{"formula": "monoclinic Cs2BaCu2H6", "sg": "C2/m, #12", "xc": "r²SCAN", "first-neighbor distance r(Cu–H) [Å]": 1.59, "first-neighbor distance r(Ba–H) [Å]": 2.62, "first-neighbor distance r(Cs–H) [Å]": 3.12}
{"formula": "monoclinic BaZn2F6", "sg": "C2/m, #12", "xc": "r²SCAN", "first-neighbor distance r(Zn–F) [Å]": 1.96, "first-neighbor distance r(Ba–F) [Å]": 2.59}
{"formula": "C12H8FeN10", "sg": "C2/m", "xc": "r²SCAN+rVV10", "first-neighbor distance r(C–H) [Å]": 1.08, "first-neighbor distance r(C–N) [Å]": 1.16, "closest N–N contact distance [Å]": 1.33, "first-neighbor distance r(Fe–N) [Å]": 1.92}
{"formula": "HfMoZn4", "sg": "F-43m", "xc": "r²SCAN", "closest Zn–Zn contact distance [Å]": 2.49, "first-neighbor distance r(Hf–Zn) [Å]": 2.93, "first-neighbor distance r(Mo–Zn) [Å]": 2.93}
{"formula": "Nd5Co2O12", "sg": "P1", "xc": "r²SCAN+U", "first-neighbor distance r(Co–O) [Å]": 1.80, "first-neighbor distance r(Nd–O) [Å]": 2.35}
{"formula": "monoclinic C22H14Cl2F4N6O2Zn", "sg": "C2, #5", "xc": "r²SCAN+rVV10", "first-neighbor distance r(Zn–Cl) [Å]": 2.19}
{"formula": "monoclinic Tl3GdBr6", "sg": "P2_1/c, #14", "xc": "r²SCAN+rVV10", "first-neighbor distance r(Gd–Br) [Å]": 2.82, "first-neighbor distance r(Tl–Br) [Å]": 3.22}
{"formula": "monoclinic Na5TlBr6", "sg": "C2/m, #12", "xc": "r²SCAN+rVV10", "first-neighbor distance r(Na–Br) [Å]": 2.85, "first-neighbor distance r(Tl–Br) [Å]": 3.20}
{"formula": "Ca2MnRuO6", "sg": "P21/c", "xc": "r²SCAN+U", "first-neighbor distance r(Mn–O) [Å]": 1.92, "first-neighbor distance r(Ru–O) [Å]": 1.96, "first-neighbor distance r(Ca–O) [Å]": 2.31}
{"formula": "orthorhombic Ti2Cu3Ga3", "sg": "Pmmm, #47", "xc": "r²SCAN", "closest Cu–Cu contact distance [Å]": 2.62, "first-neighbor distance r(Cu–Ga) [Å]": 2.63, "first-neighbor distance r(Ti–Ga) [Å]": 2.66}
{"formula": "trigonal BaMg2Cl6", "sg": "P-31m, #162", "xc": "r²SCAN+rVV10", "first-neighbor distance r(Mg–Cl) [Å]": 2.50, "first-neighbor distance r(Ba–Cl) [Å]": 3.06}
{"formula": "tetragonal Sr2PdAu3Zn4", "sg": "P-4m2, #115", "xc": "r²SCAN", "first-neighbor distance r(Au–Zn) [Å]": 2.56, "first-neighbor distance r(Pd–Zn) [Å]": 2.57, "first-neighbor distance r(Sr–Pd) [Å]": 3.36}
{"formula": "rhombohedral NaFe3Cl12", "sg": "R3c, #161", "xc": "r²SCAN+U+rVV10", "first-neighbor distance r(Fe–Cl) [Å]": 2.16, "first-neighbor distance r(Na–Cl) [Å]": 2.75}
{"formula": "tetragonal Ca2Co", "sg": "I4/mmm, #139", "xc": "r²SCAN", "first-neighbor distance r(Ca–Co) [Å]": 3.04}
{"formula": "Cs2RbLaF6", "sg": "P21/c", "xc": "r²SCAN", "first-neighbor distance r(La–F) [Å]": 2.33, "first-neighbor distance r(Rb–F) [Å]": 2.75, "first-neighbor distance r(Cs–F) [Å]": 2.98}
{"formula": "Fr3SiTe3", "sg": "C2/m", "xc": "r²SCAN+rVV10", "closest Si–Si contact distance [Å]": 2.45, "first-neighbor distance r(Si–Te) [Å]": 2.53, "first-neighbor distance r(Fr–Te) [Å]": 3.75}